First-principles data

CuAlSSe [Cc], Sn substituting for Al, 1 in 10 | rVV10 (remark: doubtful: the moment doesn't fit the electron count, so bands are partly filled on this k-mesh) | total spin moment ms of the cell 0.876 Bohr magnetons | maximum site-projected spin moment 0.137 Bohr magnetons
monoclinic In₃N₇Sc₂Y₂ [C2/m], neutral Y-site vacancy (V_Y), simulation box of 42 atoms | SOGGA11 (remark: doubtful: the moment doesn't fit the electron count, so bands are partly filled on this k-mesh) | total spin moment ms of the cell 2.087 Bohr magnetons | maximum site-projected spin moment 0.258 Bohr magnetons